First-principles data

Zr2SSeTe2 (P3m1) was studied in PBE+D3(BJ) (remark: doubtful: the result may have an error that comes from the set-up or the analysis), where its mean first-shell distance at the Zr site equals 2.705 angstrom.
ZrO2 (C2/m) was studied in DFT (PBE), where its mean first-shell distance at the Zr site equals 2.107 angstrom.
Within DFT (PBEsol), Ni$_{4}$CoZr$_{3}$Si$_{4}$ (Pm) is found to have a mean first-shell distance at the Zr site of 2.911 angstrom.
Within DFT (PBEsol), Ni$_{4}$Zr$_{4}$GeSi$_{3}$ (Pm) is found to have a mean first-shell distance at the Zr site of 2.880 angstrom.